Pmn21 Cu2ZnSiS4(010) on P-3m1 CaMg2N2(0001) by r2SCAN+rVV10 with HSE06 band edges => valence offset (film less substrate) -0.445 eV, conduction offset (film less substrate) -1.05 eV
two-layer ThTe2Br2 by r2SCAN+rVV10 => normal stiffness 34.1 GPa/nm, shear stiffness 13.5 GPa/nm, gap between the layers' outermost nuclei 1.97 Å
copper(111)/Ta2GaC(0001) stack by r2SCAN+rVV10 => work of separation 4.52 J/m², shortest distance across 2.48 Å, contact potential -0.235 eV
HfGeTe4(010)/hexagonal silicon nitride (10-10) stack by r2SCAN+rVV10 => work of separation 0.526 J/m², shortest distance across 2.07 Å, interface dipole -0.618 eV
orthorhombic yttrium nickel silicide YNiSi (Pnma, No. 62) by r²SCAN => formation energy -0.8 eV/atom
vanadium phosphide (10-10)/cubic cadmium selenide (110) stack, coincidence cell 2 by r2SCAN+rVV10 => shortest distance across 2.59 Å, interface dipole 0.171 eV
film of yttrium oxyfluoride (0001) on CaZnF4(112) by r2SCAN+rVV10 with HSE06 band edges => valence offset (film less substrate) 2.35 eV, conduction offset (film less substrate) 1.18 eV
platinum ditelluride/WSeTe van der Waals heterostructure by HSE06 with r2SCAN's spin-orbit shift => theoretical lower sheet's gap 1.49 eV, theoretical upper sheet's gap 0.646 eV